tetragonal Be₂SnPbP₄ in I4̄, No. 82 / r²SCAN / direction-averaged hole mass mh (harmonic mean) 0.205 m0
tetragonal Cd₂PAt in I4̄2d, No. 122 / r²SCAN / direction-averaged hole mass mh (harmonic mean) 0.243 m0
orthorhombic MgZnGeO₄ in Cmc2₁, No. 36 / r²SCAN / direction-averaged hole mass mh (harmonic mean) 1.546 m0 / maximum zone-centre vibrational frequency of the computational cell 716.5 1/cm
monoclinic LuBiO₄ in P2/c, No. 13 / r²SCAN (remark: doubtful) / direction-averaged hole mass mh (harmonic mean) 2.166 m0
CdAl2SeTe3 in P1 / SG4 / direction-averaged hole mass mh (harmonic mean) 0.311 m0 / arithmetic mean of the Voigt and Reuss shear moduli 16.90 GPa / Young's modulus (Voigt–Reuss–Hill average) 42.75 GPa / Poisson's ratio (Voigt–Reuss–Hill average) 0.265 / longitudinal wave velocity of the polycrystalline aggregate 3.254 km s⁻¹
monoclinic RbVBr₆ in C2/m, No. 12 / r²SCAN (remark: doubtful) / direction-averaged hole mass mh (harmonic mean) 0.816 m0
orthorhombic ordered CdS₀.₇₅Te₀.₂₅ in Pmn2₁, No. 31 / r²SCAN / direction-averaged hole mass mh (harmonic mean) 0.377 m0 / maximum zone-centre vibrational frequency of the computational cell 282.3 1/cm
orthorhombic Sc₂GeO₅ in Cmc2₁, No. 36 / HSE12 (remark: doubtful) / direction-averaged hole mass mh (harmonic mean) 1.665 m0
rhombohedral GaAl₃BAs₅ in R3m, No. 160 / AM05 (remark: doubtful: the gap is so narrow that the bands may be inverted) / direction-averaged hole mass mh (harmonic mean) 0.135 m0
cubic CsRbHfCl₆ in F4̄3m, No. 216 / r²SCAN (remark: doubtful) / direction-averaged hole mass mh (harmonic mean) 1.873 m0
GaAlTeSSe in P1 / SCAN+rVV10 / direction-averaged hole mass mh (harmonic mean) 0.826 m0
tetragonal CsLiO in P4/nmm, No. 129 / DFT-LDA / direction-averaged hole mass mh (harmonic mean) 1.711 m0